Relaxed structures from a DFT study of a free-standing 0.58 nm diameter [001] nanowire of Ru2Si (Pnma); 15 atoms per repeat

They can include metastable forms, forms that only their symmetry keeps from distorting, and reference structures, such as a clean host or a free molecule. Many lattices were held, and may come from another functional.

A wire (10 Ru and 5 Si atoms), relaxed in PBEsol:
15
Lattice="7.3983 0 0 0 16.9 0 0 -8.45 14.6358" pbc="T F F"
Si 4.443 2.878 5.089
Ru 6.738 2.579 5.563
Ru 2.142 2.935 5.71
Ru 5.443 4.707 6.357
Si 3.001 4.925 6.417
Ru 0.454 4.548 6.664
Ru 4.078 2.834 7.53
Si 6.728 6.485 7.716
Si 6.377 2.29 7.774
Ru 1.774 6.36 7.815
Ru 4.356 6.311 7.928
Ru 1.303 2.786 8.075
Ru 5.938 4.434 8.813
Ru 3.203 4.51 9.018
Si 0.842 4.794 9.3

A wire (10 Ru and 5 Si atoms), relaxed in r2SCAN:
15
Lattice="7.3983 0 0 0 16.9 0 0 -8.45 14.6358" pbc="T F F"
Si 4.692 2.596 5.122
Ru 2.447 3.173 5.547
Ru 6.906 2.524 5.796
Ru 5.365 4.72 6.256
Si 2.873 5.125 6.523
Ru 0.394 4.633 6.647
Ru 4.335 2.851 7.53
Si 6.435 6.619 7.468
Ru 1.618 2.615 7.808
Ru 4.088 6.439 7.9
Si 6.64 2.489 8.072
Ru 1.415 6.235 8.072
Ru 5.759 4.663 8.801
Ru 3.135 4.412 8.991
Si 0.714 4.282 9.236

A wire (10 Ru and 5 Si atoms, net moment 2 μB), relaxed in r2SCAN:
15
Lattice="7.3983 0 0 0 16.9 0 0 -8.45 14.6358" pbc="T F F"
Si 4.694 2.605 5.102
Ru 2.47 3.187 5.556
Ru 6.898 2.5 5.788
Ru 5.294 4.709 6.234
Si 2.805 5.185 6.495
Ru 0.363 4.606 6.667
Ru 4.355 2.832 7.536
Si 6.429 6.589 7.468
Ru 1.651 2.614 7.818
Ru 4.079 6.448 7.872
Si 6.679 2.514 8.078
Ru 1.383 6.239 8.108
Ru 5.795 4.641 8.806
Ru 3.174 4.433 8.97
Si 0.75 4.273 9.271
